Within r2SCAN+D3(BJ), NbRuRhCu (P4mm) is found to have a density of electronic states g(E) within roughly 0.2 eV on either side of the Fermi level of 0.384 states/eV per atom and a mean Fermi velocity ⟨vF⟩ of 4.515 10⁵ m/s. Within PBEsol, TiAgIn2 (P3m1) is found to have a density of electronic states g(E) within roughly 0.2 eV on either side of the Fermi level of 0.743 states/eV per atom, a mean Fermi velocity ⟨vF⟩ of 2.668 10⁵ m/s, a Drude ħω_p (rms average over x, y and z) of 3.041 eV, a free-carrier plasma energy in the ab plane of 3.518 eV, a bare c-axis plasma frequency ωp,c of 1.728 eV and a direction-averaged ρλ of 20.88 10⁻¹⁶ Ω m².